Calculated properties

Formula & Space group & Theory & Result \\
\hline
GaSbSiSe2 & P63mc & r2SCAN+rVV10 & density ρ 4.55 g cm⁻³; decomposition energy (negative if stable) 97 meV per atom; cohesion energy 3.54 eV per atom \\
Mn2GeTe & Ima2 & r²SCAN & density ρ 5.64 g cm⁻³; decomposition energy (negative if stable) 287 meV per atom; cohesion energy 3.24 eV per atom; DOS at EF 0.07 per eV per atom \\